* Ge5SSe3Te (R3m), R3m order with 7% unlike pairs: GAM (remark: doubtful: the gap is so narrow that the bands may be crossed or inverted) theoretical E$_{g}$ 0.14 eV